Calculated properties

1. Fe2Co3Al (Cmmm), (100) surface: r2SCAN surface formation energy 2.6 J m-2
2. Cu3AsS4 (Pmn21), (210) surface: r2SCAN surface formation energy 0.3 J m-2
3. AgGaTeSe(101) surface (I212121): r2SCAN surface formation energy 0.3 J m-2
4. SrBiO3(010) surface (P21/c): r2SCAN+rVV10 surface formation energy 0.9 J m-2
5. FeRh3Al4(103) surface (P4/mmm): r2SCAN surface formation energy 2.2 J m-2
6. Mg5Ag3(111) surface (I4/mcm): r2SCAN surface formation energy 0.9 J m-2
7. antiperovskite Ca3SbN(110) surface: r2SCAN+rVV10 (remark: may be polar) surface formation energy 1.8 J m-2
8. Y3Pd2Zn9 (Immm), (101) surface: r2SCAN surface formation energy 1.4 J m-2
9. TeF6(230) surface (Pnma): r2SCAN+rVV10 surface formation energy 0.1 J m-2
10. Ti3TlN(010) surface (Cmcm): r2SCAN surface formation energy 1.7 J m-2
11. Li2AgIn(100) surface (F-43m): r2SCAN surface formation energy 0.8 J m-2
12. CdP4 (P21/c), (11-1) surface: r2SCAN surface formation energy 0.6 J m-2
13. Nb4ZnSi (P4/mcc), (100) surface: r2SCAN surface formation energy 2.4 J m-2
14. MgTi3Co4(0001) surface (R-3m): r2SCAN surface formation energy 2.1 J m-2
15. Pd2InTe (P-6m2), (10-11) surface: r2SCAN surface formation energy 0.7 J m-2
16. Au2HgIn2Sn (P-4m2), (201) surface: r2SCAN surface formation energy 0.6 J m-2
17. Pd3AgBi(21-1) surface (P21/m): PBEsol surface formation energy 1.1 J m-2
18. YRh5 (P6/mmm), (20-21) surface: r2SCAN surface formation energy 1.9 J m-2
19. MgZn4Se5 (I-4), (312) surface: r2SCAN surface formation energy 0.5 J m-2
20. KGaTe2 (I-42d), (101) surface: r2SCAN+rVV10 surface formation energy 0.3 J m-2
21. Be2Ge2As3P(20-1) surface (C2): r2SCAN+rVV10 surface formation energy 1.2 J m-2
22. Mn3Ru13(011) surface (Amm2): r2SCAN surface formation energy 2.7 J m-2
23. fresnoite (Ba2TiSi2O8), (100) face: r2SCAN surface formation energy 1.1 J m-2
24. γ-Y2Si2O7 (P21/c), (010) surface: r2SCAN surface formation energy 1.2 J m-2
25. Ba2La2MgZr3O12 (P1), (010) surface: r2SCAN surface formation energy 1.3 J m-2
26. In2MoO6(100) surface (P42/mnm): r2SCAN+rVV10 surface formation energy 1.1 J m-2
27. AuSb(10-11) surface (P63/mmc): r2SCAN surface formation energy 0.4 J m-2
28. Al2S3 (R-3m), (0001) surface: r2SCAN+rVV10 surface formation energy 0.1 J m-2
29. SrZnBi2(041) surface (Cmcm): r2SCAN+rVV10 surface formation energy 0.5 J m-2
30. orthorhombic CaGe2O5(010) surface: r2SCAN surface formation energy 1.4 J m-2
31. chalcopyrite AgInS2(101) surface (I-42d): r2SCAN surface formation energy 0.4 J m-2
32. Na2CdSnS4(112) surface (I-4): r2SCAN surface formation energy 0.5 J m-2